DFT results

With RPBE//rev-vdW-DF2, we obtain for SiHCl3* → SiHCl2* + Cl* on NbSi2(10-12), Si-terminated, 7.8 CH3 nm⁻² precoverage (1.53 nm² cell) (remark: not checked against measurements; the surface itself rearranges; may include a further rebuilding of the surface) a reaction energy with each species adsorbed separately of 0.71 eV.
Calculations on the Hf-vacancy pair (Hf_Al–Vac_O) in α-Al2O3 (in its lowest form at each charge) with DD-r2SCAN (remark: the spin is unsure; the supercell may bias an open shell's anisotropy; not checked against measurements) yield a biaxial strain coefficient of the formation energy ((001) plane, tensile strain positive) in charge state -1, Fermi energy at the valence-band maximum of -360 meV/%, a minimum ∂E_form/∂ε over orientations, uniaxial tension along [100] with lateral relaxation, charge state -1, Fermi level at Ev of -169 meV/% and a maximum strain derivative of the defect formation energy over orientations, uniaxial tension along [100], charge state -1, Fermi level at the VBM of -71 meV/%.